Calculated properties

InGaZnO4 with an amorphous structure, O atom (bonded to 3 Ga; 2.84 Å from the defect) at an O vacancy holding one H (charge -1; as H on metal; the missing O was bonded to 2 Ga and 1 Zn; nearest metals Ga at 1.9 Å, Zn at 2.5 Å, Ga at 2.9 Å, Ga at 3.1 Å and In at 3.6 Å) by LAK on r2SCAN geometries (remark: such values missed their lab check; a learned potential made the glass; metals trap two of the electrons, and in HSE06 such forms are almost never as stable as charge +1; includes a lasting rearrangement of the glass) => nuclear quadrupole coupling constant C_Q of ¹⁷O 4.40 MHz